{"compound": "cubic cobalt disilicide", "space_group": "Fm-3m, no. 225", "system": "Nb atom occupying a Si lattice site", "method": "RPBE", "remark": "not checked against measurements", "ΔE_f relative to the most stable Nb site (Co-rich limit set by E_f = 0 for a native defect) [eV]": 0.02, "ΔE_f relative to the most stable Nb site (Si-rich limit set by E_f = 0 for a native defect) [eV]": 0.48, "relative formation energy of Nb (most stable site = 0) at chemical potentials midway between the two limits [eV]": 0.25}